Simulation summary

| compound | symmetry | system | method | remark | result |
|---|---|---|---|---|---|
| H/Ge(100)-(2×1) with H-Ge-Ge-H dimers | - | etch step (*Ge)GeF3 + HF(g) + HF(g) → *GeH + GeF4(g) + HF(g) (HF breaking the last Ge-Ge back bond, with a second HF as the proton's relay; once the site has reacted with 2 HF), A_cell = 1.28 nm² | rev-vdW-DF2//r2SCAN+rVV10 | r2SCAN+rVV10 missed its lab check on barriers; a barrierless path may exist; a better way to the gas may need less; other bonds change too; the products lie above the transition state; the saddle covers only part of the step | overall E_a (max. rise from any state to a later one, incl. desorption) 2.24 eV |
| BaGe | Cmcm | axis convention c < a < b | PBEsol + Boltzmann transport with electron-phonon scattering | the same calculation in r2SCAN missed its lab check | ρ_a(295 K), phonon-limited 81.7 μΩ·cm; ρ_b(295 K), phonon-limited 187 μΩ·cm; phonon-limited electrical resistivity along c at 295 K 35.8 μΩ·cm; 295 K lattice-scattering resistivity ρ_ph (harmonic mean over the three principal axes) 65.9 μΩ·cm; electron mean free path at 295 K, ρλ/ρ_ph 7.24 nm |
| electron-induced dipolar dissociation of gaseous SiBrI into I⁻ and SiBr⁺ | - | - | B2GP-PLYP-D3(BJ)//ωB97X-D3(BJ) | not checked against measurements | thermochemical reaction threshold ΔE(0 K) 7.21 eV |
| Si | - | Li_{i}, defects of charge +1 at 1 × 10²⁰ cm⁻³, no scattering by free electrons or holes | r2SCAN + T-matrix and Boltzmann transport | this method missed its lab check on dopants that give free carriers | mean phonon-defect scattering rate τ⁻¹ at a frequency of 1 THz 0.0075 ns⁻¹; mean phonon-defect scattering rate τ⁻¹ at a frequency of 1.5 THz 0.043 ns⁻¹; mean phonon-defect scattering rate τ⁻¹ at a frequency of 2 THz 0.16 ns⁻¹; mean phonon-defect scattering rate τ⁻¹ at a frequency of 3 THz 1.4 ns⁻¹; mean phonon-defect scattering rate τ⁻¹ at a frequency of 4 THz 14 ns⁻¹; mean phonon-defect scattering rate τ⁻¹ at a frequency of 6 THz 37 ns⁻¹ |
| amorphous oxide of In and Ga in the atomic ratio 1:5 | - | Ga atom (bonded to 5 O; 2.55 Å from the defect) at interstitial H (charge +1; as a hydroxyl; nearest metals Ga at 2.3 Å, Ga at 2.6 Å, Ga at 2.6 Å, Ga at 2.7 Å and Ga at 2.9 Å) | HSE06 on r2SCAN geometries | such values missed their lab check; a learned potential made the glass; the sign means little, as η is near 1 | C_Q(⁷¹Ga) 11.6 MHz |
| gaseous Ti(NH2)3(NMe2) | - | name: triamido(dimethylamido)titanium | PBE0-D3(BJ)//ωB97X-D3(BJ) | not checked against measurements | first vertical ionization energy 7.97 eV; adiabatic ionization potential 7.01 eV; AEA 0.18 eV; VDE (anion) 0.76 eV |
| α-quartz SiO2 | - | (Ga_{Si} + H_{i}) complex, M_tot = 0 μ_B at q = 0, M_tot = 1 μ_B at q = -1 | r²SCAN | it has rearranged away from the named sites; one charge is never the lowest (negative U); such values missed their lab check | Franck–Condon relaxation energy in charge state 0 after a vertical transition from charge state -1 2.66 eV |
| (55-1)/(117) asymmetric tilt interface between two fcc Cu grains in the Σ3 misorientation about [1-10] | - | - | r²SCAN | this method missed its lab check | E_GB 0.557 J m-2; excess volume per unit area 0.14 Å |
| N(CH3)3(a) → CH3N(CH2)CH3(a) + H(a) on RhAl(110)-Al/Rh | - | - | rev-vdW-DF2 | - | carbon-hydrogen distance in the activated complex (bond being broken) 1.53 Å; absolute value of the transition-state imaginary frequency, frozen slab 981 1/cm; q_ads(TS), net Bader charge -0.26 e; ZPE correction to E_a,fwd -0.17 eV |
| bare (001)-oriented monoclinic HfO2 surface | - | ordered monolayer of the thiol C11H24OS (R-SH → RS* + H*, R = 11-hydroxyundecyl, H* on a surface anion), 2-molecule cell, 2.53 molecules/nm² | optB88-vdW on rev-vdW-DF2 geometries | not checked against measurements; includes a rearrangement of the surface | per-molecule reaction energy ΔE_r (from the uncoated surface and gaseous reactant, ΔE_r < 0 favorable) -2.79 eV |
| Si3H8* + Cl* -> SiH3SiH2SiH2* + HCl* step on the Si-terminated tetragonal MoSi2(112) slab | - | - | harmonic transition-state theory on optB88-vdW//rev-vdW-DF2 | the same calculation in rev-vdW-DF2 missed its lab check on barriers | log10 of the forward rate constant in s⁻¹ at 200 °C, per site at unit coverages -2.9; log10 of the forward rate constant in s⁻¹ at 300 °C, per site at unit coverages -0.3; log10 of the forward rate constant in s⁻¹ at 400 °C, per site at unit coverages 1.6; common logarithm of the rate constant of the back reaction in s⁻¹ per site, at 300 °C and unit coverages 5.0 |
| wurtzite GaN | P63mc | P on N's site next to interstitial H, charge 0, spin 1/2, about Cs symmetry, nucleus: H with 1 P at 1.69 Å, part of the defect and with the most spin | HSE06 | this charge is never the stable one | eigenvalue of A(¹H) closest to zero 696 MHz; ¹H principal hyperfine coupling constant (intermediate in magnitude) 699 MHz; strongest principal component of the ¹H hyperfine interaction 703 MHz |
| C | Fd-3m | vacancy of C next to a vacancy of C, in its lowest form at each charge | HSE06 | the spin is unsure | lowest principal value of the force dipole tensor at defect charge q = 0 (positive when it dilates the crystal) -13.8 eV; second-largest principal component of the elastic dipole tensor for charge state 0 (positive if the defect expands the lattice) 2.9 eV; largest eigenvalue of the defect force-dipole tensor at charge 0 (positive when the defect expands the lattice) 9.9 eV |
| gas-phase reaction Hf(CH3O)3Cp + HOSiH2OSiH2OH → Hf(OSiH2OSiH2OH)(CH3O)2Cp + CH3OH | - | second reactant: a molecular model of a pair of neighbouring silanols; surface modeled: silica | r2SCAN-D4//ωB97X-D3(BJ) | not checked against measurements; the saddle lies below the separated products; a proton relay through the neighboring OH wasn't searched, and can be far lower | singlet TS enthalpy relative to isolated reactants (T = 298 K) -64.0 kJ/mol |
| pristine molybdenum (110) substrate | - | C atom (bonded to O and Mo; one of 3 alike) of intact adsorbed Mo(CO)6, coverage = 0.89/nm2 | r2SCAN on r2SCAN+rVV10 geometries | partly dissociated, with a bond stretched by over 18% | Bader effective charge of carbon in the ground state 0.92 e; Bader atomic charge q(C) in the core-hole final state, hole charge counted 0.27 e; Bader electrons gained by the adsorbate upon core-hole creation (overestimates the charge transfer) 0.92; spread of the C 1s initial-state shifts across like atoms (highest minus lowest) 0.18 eV |
| gas-phase dissociation SbH2(NEtMe)⁻ → SbH(NEtMe) + H⁻ | - | - | ωB97M-V//ωB97X-D3(BJ) | not checked against measurements; the ion is at best metastable | dissociation energy (T = 0 K) 1.62 eV |